α-cristobalite SiO2(101) with 4.9 single silanols per nm², O atom (in C3H11HfO3Si; bonded to Si and Hf) of the adsorbed product of the step Hf-O-H* + SiMe3(NMe2) → Hf-O-SiMe3* + HNMe2 (earlier: HfCl4 binds at O-H and loses Cl as HCl, then H2O replaces the grafted group's Cl with OH, releasing HCl (three times)), coverage 0.61 per nm²; HSE06 ΔSCF on r²SCAN+rVV10 geometries (remark: its lab check passed, but had no case like this; the product may have lower forms); binding energy Eb of the oxygen 1s level with respect to the vacuum level of the surface without adsorbates (calibrated to one measured line) 536.52 eV; ΔBE(O 1s) vs. the substrate peak -1.43 eV
HfO2 (amorphous, 6.7 surface OH per nm²), surface O atom (bonded to H, and to C of the adsorbate; donating an H bond to O; 0.2 Å below the adsorbate-free surface's top heavy atom) beside reacted HCHO (turned into CH3O2 (with OH from the slab, on Hf)), surface coverage 0.84 nm⁻²; HSE06 ΔSCF on r²SCAN+rVV10 geometries (remark: its lab check passed, but had no case like this; one small patch, and a learned potential made the glass; other products may be lower); binding energy Eb of the oxygen 1s level with respect to the vacuum level of the surface without adsorbates (calibrated to one measured line) 536.67 eV; ΔBE(O 1s) vs. the substrate peak 2.32 eV
hydroxylated m-ZrO2(-111) slab with 4.5 bridge-bonded OH per nm² of surface, surface O atom (bonded to 2 H and Zr; donating an H bond to S; 0.5 Å above the adsorbate-free surface's top heavy atom) beside reacted MeSH (split into CH3S (on Zr) and H (on O)), surface coverage 0.75 nm⁻²; PBEsol ΔSCF on r²SCAN+rVV10 geometries (remark: its lab check passed, but had no case like this; other products may be lower); binding energy Eb of the oxygen 1s level with respect to the vacuum level of the surface without adsorbates (calibrated to one measured line) 537.77 eV; ΔBE(O 1s) vs. the substrate peak 2.94 eV
bare Si(100) p(2×2) surface with tilted dimers, O atom (bonded to H and C) of intact adsorbed acetylacetone (enol), surface coverage 0.85 nm⁻²; HSE06 ΔSCF on r²SCAN+rVV10 geometries (remark: at best metastable, as a reacted form is lower); binding energy Eb of the oxygen 1s level with respect to the vacuum level of the surface without adsorbates (calibrated to one measured line) 536.99 eV